Simulation summary

We ran DFT-PBEsol on MnPtTe₂ (Pmma, #51) (ε_[100] = +1%, uniaxial) and found that its volume is 20.7 Å³ per atom.